Calculated properties

Crystal & Symmetry & Case & Theory & Remark & Result \\
\hline
Ni3In & P63/mmc & (0001) surface, 8.3 Å film & PBEsol & doubtful & total magnetic moment per atom 0.23 μ_B/atom \\
orthorhombic copper cadmium germanium selenide (110) surface & - & thickness t = 10.4 Å & r²SCAN+rVV10 & - & surface formation energy 0.39 J/m2 \\
triclinic Nb₅Ta₈ & P1̄, no. 2 & - & PBEsol & - & bulk modulus K 199 GPa \\
orthorhombic PbS₂SeSn₂ (100) surface & Cmc2₁, no. 36 & thickness t = 11.3 Å & PBEsol & - & IP 4.49 eV \\
monoclinic C₆Hf₅Sc & C2/m, no. 12 & - & PBEsol & - & formation enthalpy -0.91 eV/atom \\
tetragonal AuLa₂Ni₄Sb₃ & P4̄m2, no. 115 & - & vdW-DF-C09 & - & electronic density of states near the Fermi level (within about 0.4 eV) 0.614 states/eV per atom \\
hexagonal Al₃RuSc₃Sn₂ & P6̄2m, no. 189 & W substituting for Sc, site fraction 1/9 & HISS+SOC & - & electronic density of states near the Fermi level (within about 0.4 eV) 0.180 states/eV per atom \\
hexagonal Mg₆Sr₂Zn₃ (101̄0) surface & P6̄2m, no. 189 & thickness t = 7.4 Å & PBEsol & - & electronic density of states near the Fermi level (within about 0.2 eV) 0.817 states/eV per atom \\
hexagonal AsBaGe & P6̄m2, no. 187 & - & PBEsol & - & formation enthalpy -0.67 eV/atom \\
triclinic ordered NbWS₃.₅Se₀.₅ & P1, no. 1 & I substituting for S (site 6 of 7), site fraction 1/28 & LDA & - & electronic density of states near the Fermi level (within about 0.4 eV) 0.462 states/eV per atom \\
tetragonal CoPdSi & P4/nmm, no. 129 & neutral antisite Si on the Pd sublattice, 24 atoms/cell & r2SCAN & - & average outward breathing displacement of the defect's nearest neighbours 0.037 angstrom; maximum change in position of a host atom 0.241 angstrom \\
triclinic MoNb₃Ta & P1̄, no. 2 & - & HSE06 & - & electronic density of states near the Fermi level (within about 0.2 eV) 0.933 states/eV per atom \\
rhombohedral MnS₆Sc₃ & R3, no. 146 & Zr substituting for Sc (site 1 of 3), site fraction 1/9 & PBEsol & - & substitution energy E_sub 0.24 eV \\
blue gold (AuIn₂) & - & Gd substituting for In, site fraction 1/16 & HSE06 & - & spin polarization ratio near the Fermi energy 1.61 %; total spin magnetic moment of the cell 7.469 Bohr magnetons; largest local magnetic moment (spin contribution) 7.161 Bohr magnetons \\
tetragonal AuMg₂Rh & P4/mmm, no. 123 & - & HSE12s & - & electronic density of states near the Fermi level (within about 0.4 eV) 0.231 states/eV per atom \\
tetragonal Al₇AuSr₂ & P4mm, no. 99 & Ni substituting for Al (site 1 of 5), site fraction 1/28 & SevenNet-l3i5 (machine-learned potential) & - & substitution energy E_sub -0.15 eV \\
Hf2FeIn & P4/mmm & (110) surface, 4.3 Å film & HISS & doubtful: it includes the strain energy of another functional's geometry & surface formation energy 1.74 J/m2 \\
ZnWO4 & P2/c & Zr substituting for W, 1 in 8 & r2SCAN & - & cell parameter a 4.684 angstrom; lattice constant b 5.726 angstrom; lattice parameter c 4.938 angstrom; mean dopant-site bond length (CN = 6) 2.103 angstrom; lattice volume change on a per-atom basis 0.752 % \\
Cs2ZrCl4Br2 & C2/m & - & MACE-MPA-0 (machine-learned potential) & - & mean atomic volume 36.0 Å3/atom \\
MnFe2PtNi2 & P4mm & neutral Fe vacancy (next to 4 Fe, 4 Ni and 4 Pt), 54-atom cell & vdW-DF2 & not the ground state & electronic density of states near the Fermi level (within about 0.4 eV) 1.104 states/eV per atom; spin polarization ratio near the Fermi energy -40.95 %; total spin magnetic moment of the cell 91.13 Bohr magnetons; largest local magnetic moment (spin contribution) 3.371 Bohr magnetons \\
CoPTe & P213 & (001) surface, 11.5 Å film & LDA & doubtful: it includes the strain energy of another functional's geometry & surface formation energy 1.17 J/m2 \\
tetragonal BaMnNiP₂ & I4̄m2, no. 119 & - & PBEsol & - & mean atomic volume 17.5 Å3/atom \\
ScFeIrRh & F-43m & - & r2SCAN & - & electronic density of states near the Fermi level (within about 0.2 eV) 0.476 states/eV per atom; mean Fermi velocity ⟨vF⟩ 2.999 10⁵ m/s; spin polarization ratio near the Fermi energy -53.12 %; VRH shear modulus G 79.28 GPa; aggregate Young's modulus Y (VRH) 208.6 GPa; C11 274.3 GPa \\
orthorhombic calcium metagermanate perovskite & - & - & HSE06 & - & calculated largest energy gap near the Fermi level 3.916 eV; calculated HOMO-LUMO energy gap ΔEHL 3.916 eV \\